Computed values

## the reaction (CH3)3CNH2* → (CH3)3CNH* + H* on Mo(321)
rev-vdW-DF2 results
N–H distance in the transition state, breaking bond: 1.39 Å
magnitude of the TS imaginary frequency with the slab atoms held fixed: 1252 cm⁻¹
Bader charge on the adsorbate in the transition state (net): -0.30 e
ZPE correction to Ea,fwd: -0.18 eV

## non-crystalline InGaZnO4, In atom (bonded to 5 O; 3.13 Å from the defect) at interstitial H (charge -1; as H on metal; nearest metals Ga at 1.8 Å, In at 1.9 Å, Ga at 2.7 Å, Zn at 3.0 Å and In at 3.1 Å)
r2SCAN results
remark: such values missed their lab check, which had only other elements; a learned potential made the glass; usually not the lowest form at this charge
indium-115 quadrupolar coupling C_Q: -187 MHz
EFG asymmetry parameter η: 0.31

## gas-phase reaction e + SO2Cl → SOCl + O⁺ + 2e
PBE0-D3(BJ)//ωB97X-D3(BJ) results
remark: not checked against measurements
thermodynamic threshold (T = 0 K): 17.46 eV

## 1L-In2S3 (α-In2Se3 type), at +2% biaxial strain, in a form with sixfold metals and the middle anion moved towards a lower metal, on the polar form's lattice
r2SCAN+rVV10 results
remark: not checked against measurements
relative energy (polar phase set to zero): 29.81 meV per 5-atom cell

## (0001)-oriented β-Si3N4 covered by OH and NH species at respective areal densities of 6.0 and 6.0 per nm², etch step (*N)SiF3 + HF(g) + H2O(g) → *NH + H2O(g) + SiF4(g) (HF breaking the last Si-N back bond, with H2O as the proton's relay; once the site has reacted with 2 HF), 1.50 nm² supercell
r2SCAN+rVV10 results
remark: not checked against measurements; the surface is metastable, as it has a lower form
co-adsorption energy of the two reactant molecules (negative if bound): -1.33 eV
reaction energy from separated reactants to separated products: -0.84 eV
reaction energy from separated reactants to adsorbed products: -1.79 eV
product desorption energy (total for both gas molecules): 0.95 eV

## Hf0.5Zr0.5O2:Ga,Ta (12.5 and 12.5 cat%, respectively) in the monoclinic P21/c phase, stress-free, Hf12Zr12Ga4Ta4O64 SQS supercell, one configuration
r2SCAN+rVV10 results
theoretical density: 8.059 g/cm3
effective polar-mode frequency: 336 cm⁻¹

## aqueous cleavage of the Si-N bond of Si(NH2)2F-NHSiH3 (a cluster model of silicon nitride) by H2O2 (keeping its O-O bond), extra explicit waters: 3, etchant: 1 M, mechanism: associative
LC-ωPBE-D3(BJ)/SMD//B3LYP-D4 results
remark: this method missed its lab check
ΔG of the reactant complex vs. separated reactants (25 °C): 21.7 kJ mol⁻¹
ΔG of TS1 for Si-O bond formation at 25 °C with respect to the separate reactants: 44.8 kJ mol⁻¹
ΔG(INT1, adduct) at 25 °C relative to separated reactants: 30.3 kJ mol⁻¹
G(INT2, adduct) − G(separated reactants) at 25 °C: 46.0 kJ mol⁻¹
ΔG(INT3, adduct) vs. separated reactants at 25 °C: -25.1 kJ mol⁻¹
ΔG(separated reactants → adduct Int4) at 25 °C: -4.4 kJ mol⁻¹

## BCl⁻ formation from gaseous BCl(OH2) by electron-induced dipolar dissociation with loss of H2O⁺
r2SCAN-D4//ωB97X-D3(BJ) results
remark: not checked against measurements
thermodynamic threshold (T = 0 K): 12.28 eV

## amorphous In-Ga-Zn oxide (In:Ga:Zn = 1:3:2), O atom (bonded to 1 In and 2 Ga; 4.00 Å from the defect) at interstitial H (charge -1; as H on metal; nearest metals In at 1.7 Å, Zn at 1.9 Å, Ga at 2.3 Å, Ga at 2.9 Å and In at 3.3 Å)
r2SCAN results
remark: not checked against measurements; a learned potential made the glass; usually not the lowest form at this charge; without the cell's charged background, about 0.2 eV higher per unit of positive charge; with the core hole its sign may differ
initial-state chemical shift of the O 1s binding energy from its mean in the defect-free film: -0.29 eV
initial-state O 1s core-level binding energy shift relative to the same atom in the defect-free structure: 0.04 eV

## OH-terminated a-WO3 (4.1 OH/nm²) as a model for tungsten native oxide, reaction Mo(C6H6)2 → Mo(C6H6)* + C6H6, 1.46 nm² surface unit cell
rev-vdW-DF2//r2SCAN+rVV10 results
remark: r2SCAN+rVV10 missed its lab check on barriers; a lower path may exist; a structure isn't fully relaxed; from a constrained structure, not a true saddle; may be too low, as electrons probably enter the slab's coarsely sampled conduction band; one patch of a glass that a learned potential made
energy of the transition state with respect to the separated reactants: -0.20 eV

## the reaction Ta(NH3)Br* → Ta(NH2)Br* + H* on N-terminated ε-TaN(10-11)
harmonic transition-state theory on r2SCAN+rVV10//rev-vdW-DF2 results
remark: the same calculation in rev-vdW-DF2 missed its lab check on barriers
log10(kf/s⁻¹) at 200 °C: 7.4
log10(kf/s⁻¹) at 300 °C: 8.2
log10(kf/s⁻¹) at 400 °C: 8.8
log10 of the backward rate constant in site⁻¹ s⁻¹ at 300 °C and unit coverages: -6.0

## Ru2YSi2 (I4/mmm)
r2SCAN+SOC results
remark: not checked against measurements
square of the intraband plasma energy along the a axis: 17.7 eV²
cc component of the squared intraband plasma frequency, (ħω_p,cc)²: 29.8 eV²

## substitutional Ru at a site 1.9 Å below the Pd(100) surface
rev-vdW-DF2 results
remark: this method missed its lab check on pure metals
substitution energy of Ru for Pd relative to bulk Ru and bulk Pd: 0.45 eV
energy change on moving the impurity to this site from an equivalent site 3.9 Å below the surface: 0.02 eV

## La-doped rutile TiO2 with 2 La replacing Ti and 1 O vacancy per 8 formula units, minimum-energy configuration among those examined, symmetry P1, at zero applied stress
HSE06 on r2SCAN+rVV10 geometries results
remark: not checked against measurements; the rutile cell is probably only metastable; the rutile cell is partly reconstructed
calculated energy band gap: 4.32 eV

## the reaction Ru(Me-amd)* → Ru(CH3NC(CH3)NCH2)* + H* on Ru(10-15), Me-amd: N,N'-dimethylacetamidinate
r2SCAN+rVV10//rev-vdW-DF2 results
remark: this method puts whole depositions too far uphill
ΔrE for separately adsorbed species: -0.31 eV

## an N dangling bond (backed by three Ga) near the interface of Al2O3 on GaN(0001), 1.3 Å into the GaN from interface 2, the N face, (000-1), of GaN against Al2O3
HSE06 results
remark: one site in one model; this method failed its lab check on Si and SiC
(0/-1) charge transition level above the VBM of GaN: 1.49 eV

## zb-Al0.83Sc0.17N:In with In on 12.5% of cation sites, stress-free, Al34Sc8In6N48 SQS supercell, one configuration
HSE06 on r2SCAN+rVV10 geometries results
remark: not checked against measurements
valence band offset relative to the wurtzite phase (anion-aligned): -0.11 eV
CBO with respect to the wurtzite phase (anion-aligned, positive if higher than in wurtzite): -0.25 eV

## gaseous SiMe3(NCO)⁺, doublet, cation of: (isocyanato)trimethylsilane
ωB97X-D3(BJ) results
maximum Hirshfeld α − β electron population of any one Me ligand: 0.64
Hirshfeld spin population on the isocyanato ligand: 0.10

## graphite(0001) slab, one impact of a neutral 5 eV Ar atom, 45° off normal, 0 K slab, initial line of flight 1.42 and 0.43 Å from two outermost-layer C atoms
r2SCAN molecular dynamics results
remark: the total energy wasn't well conserved; one trajectory, not a mean
final Ek(remaining atoms) at t = 231 fs: 1.45 eV
ΔE_pot at end of run (231 fs): 0.45 eV
heat carried away to the surrounding material via damping during the entire 231 fs simulation: 0.53 eV

## glassy ZrSiO4, reaction Zr-O + H2O → Zr-OH + H-O of one molecule with one Zr-O bond, single reaction site picked for a low TS: breaking bond 2.09 Å, first shell of attacked Zr 5 O, first shell of leaving O 3 Zr, angles to the bond at leaving atom 98° and 149°
r2SCAN+rVV10 results
remark: barely checked against measurements; a learned potential made the glass; other bonds change too; probably about 0.2 eV too low, to judge by coupled cluster on molecules; the search is unsure in glasses with a metal; the attacked bond doesn't fully break
relative TS energy ΔETS (w.r.t. the gas-phase reactant and guest-free glass): -1.01 eV
activation energy Ea from the lowest-energy pre-reaction state at the bond: 0.39 eV

## Rh2BaB2 (I4/mmm), r2SCAN-optimized geometry
PBEsol results
specific Sharvin conductance, (001) plane: 0.194 ×10¹⁵ S/m²
specific Sharvin conductance, (100) plane: 0.275 ×10¹⁵ S/m²
specific Sharvin conductance, (110) plane: 0.301 ×10¹⁵ S/m²
specific Sharvin conductance, (101) plane: 0.272 ×10¹⁵ S/m²
specific Sharvin conductance, (111) plane: 0.297 ×10¹⁵ S/m²

## clean (110) surface of tungsten, tetrakis(dimethylamido)hafnium adsorbed on a full inhibitor layer of 1,2-ethanedithiol (bound by ethanedithiol → C2H4* + 2 S* + H2; 2.0 per nm²), 1.48 nm² surface unit cell
transition-state theory on r2SCAN+rVV10 results
remark: not checked against measurements; the inhibitors move aside, over an unknown barrier; with estimated vibrations
activation energy for molecular desorption from the Arrhenius equation at 250 °C: 1.17 eV
log10(A_des / s⁻¹) for molecular desorption at 250 °C: 23.7
log10 of the molecular desorption rate constant in s⁻¹ at 150 °C: 9.7
log10 of the molecular desorption rate constant in s⁻¹ at 250 °C: 12.4

## third transition state in the aqueous cleavage of the Ga-O bond of [Ga(OH)3-OSi(OH)3]⁻ (a cluster model of a silicate of Ga) by HF with H3O⁺, 3 further explicit waters, etchant at 1 mol/L, its parts already together, a path on which the metal first binds the new group; at this point: Ga-O breaks
ωB97M-V/SMD//B3LYP-D4 results
Wiberg bond order between the central Ga and the leaving O: 0.13
IAO atomic charge at the Ga centre: 1.40 e
IAO charge q(O) of the leaving atom: -0.89 e

## Hf5Si3 (P6_3/mcm), r2SCAN-optimized geometry
r2SCAN+SOC + Boltzmann transport with a constant mean free path results
remark: not checked against measurements
transverse ordinary magnetoresistance Δρ/ρ0 (three-axis mean, B × mean free path = 100 T·nm): 2.1 %
transverse ordinary magnetoresistance Δρ/ρ0 (three-axis mean, B × mean free path = 1000 T·nm): 42 %
longitudinal Lorentz-force magnetoresistance Δρ/ρ0 (three-axis mean, B × mean free path = 100 T nm): 0.70 %
longitudinal Lorentz-force magnetoresistance Δρ/ρ0 (three-axis mean, B × mean free path = 1000 T nm): 12 %